Crystal & Case & Theory & Reacting Ta-N distance at the transition state [Å] & Reacting N-W distance at the transition state [Å] \\
\hline
bare W(110) & reaction Ta(NMe2)5 → Ta(NMe2)4* + NMe2* (Ta(NMe2)5 = pentakis(dimethylamido)tantalum) at a full inhibitor layer of bis(dimethylamino)dimethylsilane (bound by SiMe2(NMe2)2 → SiC4H12N* + C2H6N*; 1.3 per nm²), less one molecule per cell,, 1.48 nm² cell & r²SCAN+rVV10 & 2.98 & 2.15 \\